Compound & Symmetry & Case & Theory & Remark & Result \\
\hline
Ru(cymene)(chd)/O₃ thermal ALD process for Ru on Ru(101̄1) & - & doses: 10 Pa for 2 s then 100 Pa for 10 s, with 5 s purges, chd: 1,3-cyclohexadiene, cymene: p-cymene & a mean-field microkinetic model on r2SCAN+rVV10//rev-vdW-DF2 (worse than guessing on published processes) & this model missed its lab check; the model has no sink for the precursor's carbon, so any that stays limits growth; no sign that the precursor is stable; saturation is unsure, as dense layers rebuild the surface & maximum ALD window temperature in a 50–400 °C scan 400 °C \\
clean GaN(101̄0) surface & - & ordered monolayer of the amine C6H7N (R-NH2 → RNH2*, R = phenyl), areal density 4.06 nm⁻², 2-molecule supercell & rev-vdW-DF2 & protons moved, so the layer isn't quite the equation's product & avg. no. of bonds to substrate 1.5 per molecule; average N–Ga bond length (molecule–surface) 1.94 Å; length of the bond between the molecule's carbon atom and the surface gallium atom 2.25 Å \\
Ti₂CN & I4₁/amd & Li on the Ti site, atomically ordered alloy & RPBE on r2SCAN geometries & not checked against measurements & Li impurity formation energy, referenced to bulk Li and bulk Ti 2.89 eV \\
gas-phase silylation Pt(CH3)3Cp + SiH4 → Pt(SiH3)(CH3)2Cp + CH4 & - & - & ωB97X-D3(BJ) & - & molar reaction entropy ΔrS at T = 298 K and p = 1 bar -9.4 J/(mol K); zero-point energy correction to the reaction enthalpy 5.6 kJ mol⁻¹ \\
interstitial C near the interface between nitrided SiO₂ and the polar faces of 4H-SiC & - & 2.2 Å into the amorphous SiO2 from interface 2, the C face, (000-1), of 4H-SiC against nitrided SiO2, bonded to 1 O + 1 Si at charge +2, bonded to 1 O + 2 Si at charge -2, Fermi level at the VBM of 4H-SiC, against graphite & DFT-HSE06 & one site in one model; includes a wider rearrangement of the stack; not converged with the cell's size; not checked against measurements & E_f (q = +2) 2.22 eV \\
amorphous InGaZnO_x (In/Ga/Zn molar ratio 10/1/1) & - & In atom (bonded to 5 O; 3.17 Å from the defect) at an O vacancy (charge +2; the missing O was bonded to 2 In and 1 Zn; nearest metals Zn at 1.9 Å, In at 2.2 Å, In at 2.3 Å, In at 3.2 Å and In at 3.5 Å) & LAK on r2SCAN geometries & such values missed their lab check, which had only other elements; a learned potential made the glass & ¹¹⁵In quadrupole coupling C_Q (eQV_zz/h) 178 MHz \\
c-indium oxide & - & La on the In site, In site with C2 symmetry, charge state +2, free-carrier scattering neglected, defect concentration 1 × 10²⁰ cm⁻³ & PBEsol (partly with r2SCAN force constants) + T-matrix and Boltzmann transport & the same calculation in r2SCAN missed its lab check on dopants that give free carriers; the defect's scattering is probably a little low; rough, as an atom is too loosely held to be harmonic & average phonon-defect scattering rate at 0.5 THz 1.2 ns⁻¹; average phonon-defect scattering rate at 1 THz 43 ns⁻¹; average phonon-defect scattering rate at 1.5 THz 150 ns⁻¹; average phonon-defect scattering rate at 2 THz 110 ns⁻¹; average phonon-defect scattering rate at 3 THz 120 ns⁻¹; average phonon-defect scattering rate at 4 THz 97 ns⁻¹ \\
amorphous In-Ga-Zn oxide (In:Ga:Zn = 2:1:3) & - & O atom (bonded to 1 In and 3 Zn; 2.87 Å from the defect) at an O vacancy holding two H (charge 0; as two H on metals; the missing O was bonded to 4 In; nearest metals In at 2.2 Å, In at 2.3 Å, In at 2.4 Å, In at 2.8 Å and Zn at 3.0 Å) & LAK on r2SCAN geometries & such values missed their lab check; a learned potential made the glass & oxygen-17 quadrupolar coupling C_Q -2.54 MHz \\
barium titanate (BaTiO₃) & P4mm & tetragonal perovskite structure, shear on the (010) plane in the [101] direction, all other stress components relaxed & DFT-r2SCAN & in r2SCAN the structure is unstable, or nearly so, even before it's strained; the structure may change to another form before the highest stress & length of the most stretched Ti–O bond at 15.8% shear strain 2.771 Å; length of the most stretched Ti–O bond at 17.5% shear strain 2.894 Å; length of the most stretched Ti–O bond at 19.2% shear strain 3.040 Å; length of the most stretched Ti–O bond at 21% shear strain 3.170 Å; length of the most stretched Ti–O bond at 24.5% shear strain 3.373 Å; length of the most stretched Ti–O bond at 28% shear strain 3.525 Å \\
clean InP(110) & - & Si atom (bonded to 2 N and 2 C) of intact adsorbed SiMe2(NMe2)2, surface coverage 0.68 nm⁻² & r2SCAN ΔSCF on r2SCAN+rVV10 geometries & its lab check passed, but had no case like this & EB(Si 2p3/2) (adsorbate-free surface E_vac = 0, calibrated to one experimental line) 106.26 eV \\
Si2Cl6 adsorbed on Si/Ti-terminated C54-TiSi2(131) (axes a < b < c) & - & - & rev-vdW-DF2 & this method missed its lab check on binding energies & ΔG_ads (harmonic approximation, 200 °C, 10 Pa) 0.16 eV; ΔG_ads (harmonic approximation, 300 °C, 10 Pa) 0.42 eV; ΔG_ads (harmonic approximation, 400 °C, 10 Pa) 0.68 eV \\
iridium monosilicide (IrSi) & Pnma & MnP-type, b < a < c, uniaxial tension along [010], all other stress components relaxed & DFT-r2SCAN & past the first instability in r2SCAN & energy relative to the unstrained structure at 17.5% tensile strain 87.8 meV per atom; energy relative to the unstrained structure at 20% tensile strain 121.6 meV per atom; energy relative to the unstrained structure at 22.5% tensile strain 161.3 meV per atom; energy relative to the unstrained structure at 25% tensile strain 204.7 meV per atom; energy relative to the unstrained structure at 26.1% tensile strain 224.3 meV per atom; energy relative to the unstrained structure at 27.5% tensile strain 248.8 meV per atom \\